First-principles data

When tetragonal Fe1 Mn1 O6 Sr2 (space group P4/mmm) is calculated with LDA+U, the DOS near E_F (about ±0.2 eV) is 0.207 states/eV per atom, the electron spin polarization in an energy window around E_F is 9.76 % and the largest atomic spin magnetic moment is 3.622 Bohr magnetons.
When orthorhombic Hg1 Te5 Zn4 (space group Imm2) is calculated with Stillinger-Weber (force field), the lowest optical-branch frequency at the BZ center (negative for an imaginary mode) is 40.29 cm^-1.
We ran DFT-PBEsol on orthorhombic O4 Si1 Sn1 (space group Cmmm) (uniaxial ε_[100] = +1.6%, ε_⊥ = 0) and found that its lowest optical-branch frequency at the BZ center (negative for an imaginary mode) is 149.1 cm^-1 and its mean high-frequency relative permittivity is 4.148.
When tetragonal Al2 Ga1 P4 Sc1 (space group P4/mmm) ((001)-plane biaxial strain: +3%, cell clamped out of plane) is calculated with DFT (r2SCAN) (remark: doubtful), the strain-induced change in total energy is 21.22 meV/atom.
We ran DFT-PBEsol on SrCaPb2O6 (space group P4/mmm) and found that its ΔH_f is -1.62 eV per atom.
We ran CHGNet 0.3.0 (machine-learned potential) on tetragonal Ca1 O6 Ru2 Sr1 (space group P4/mmm) (remark: without LO-TO splitting) and found that its highest phonon wavenumber at q = 0 (without LO–TO splitting) is 709 cm^-1.
When GaAlO3 (space group Cm) (-3% biaxial strain in the (010) plane, other dimensions held) is calculated with DFT-PBE, the strain-induced change in total energy is 26.83 meV/atom and the average of the two in-plane principal stresses (tension taken as positive) is -14.27 GPa.
We ran DFT-PBEsol on orthorhombic Ag3 Cu3 Sn2 (space group Pmm2) ((001)-plane biaxial strain: +2%, cell clamped out of plane) (remark: doubtful) and found that its strain-induced change in total energy is 8.605 meV/atom.
When MgGeO2 (space group P4mm) (at 6 GPa) is calculated with DFT (LDA), the directionally averaged hole effective mass (harmonic mean) is 0.672 m0.
When monoclinic Ge1 N4 Si1 Zn2 (space group P21) is calculated with PBE+D3, the calculated energy gap is 2.76 eV.
When monoclinic Al1 Ga6 In1 P8 (space group Pm) (uniaxial ε_[010] = +1.6%, ε_⊥ = 0) is calculated with DFT-PBE, the electron band mass is 0.11 m0.
We ran optB86b-vdW on trigonal Co2 Cu3 Ni1 (space group P-3m1) and found that its magnetic moment is 0.53 μB per atom.